First-principles data

crystal & symmetry & functional & result \\
\hline
SrGaPO & P63mc & r2SCAN & electron effective mass in the ab plane 0.22 m₀; electron effective mass m$_{e}$* along the c direction 1.5 m₀ \\
C$_{7}$H$_{11}$MnN$_{5}$O$_{7}$ & No. 2 & r2SCAN+rVV10 shifted to the HSE06 gap & long-wavelength index of refraction 1.65; ε$_{∞}$ 2.73; real refractive index (589 nm) 1.68; birefringence Δn at long wavelengths 0.282; birefringence (λ = 589 nm) 0.306; V$_{d}$ 38 \\